Simulation summary

Calculations on IrRh3Y2Si4 (space group P-4m2, tetragonal) with DFT (r2SCAN) yield an average Y Bader charge of 1.78 e, an average Rh Bader charge of -1.06 e, an average Ir Bader charge of -1.79 e and an average Si Bader charge of 0.35 e.